Crystal & Symmetry & System & experiment & Theory & Result \\
\hline
MgAgCd & I4mm, tetragonal & wavelength: 350, thickness: 10 & - & PBEsol, from the optical spectrum & free-carrier plasma frequency ωp 7.48 eV \\
NaSnSb & P63mc, hexagonal & temperature: 300 & - & PET-OMAD, anharmonic (SCPH) (on a structure that the potential relaxed and DFT didn't) & lowest static mode wavenumber in the superlattice at 300 K from SCPH using a machine-learned force field 10 1/cm; SCPH static frequency of the lowest cell-doubling phonon at 300 K with an MLIP 10 1/cm; anharmonicity metric σA (MLFF-based SCPH, T = 300 K) 1.48; F_vib(300 K, SCPH, MLIP) -66.3 meV/atom \\
TiNF & P4/nmm, tetragonal & - & - & r2SCAN+rVV10 & formation energy per atom -2.40 eV per atom \\
Ba2NF & P-3m1 & - & - & r2SCAN+rVV10 & computed minimum direct band gap 1.83 eV \\
Lu2MgPd3 & P4/mmm, tetragonal & wavelength: 633, thickness: 10 & - & PBEsol & average C_abs/V of a small sphere in water (λ = 700–1350 nm) 5.1 μm² per μm³; average interband ε2 from 800 to 2500 nm 27.5 \\
Nb2BN & Cmcm, orthorhombic & - & - & isotropic Eliashberg theory in PBEsol & isotropic Eliashberg Tc 1.7 K \\
LiPdAlSi & F-43m, cubic & - & - & PBE & total magnetic moment per atom 0.00 μB per atom \\
chalcopyrite AgInTe2 & - & - & smallest direct gap = 1.12 eV (300 K, absorption) & HSE06 & computed minimum direct band gap 0.99 eV \\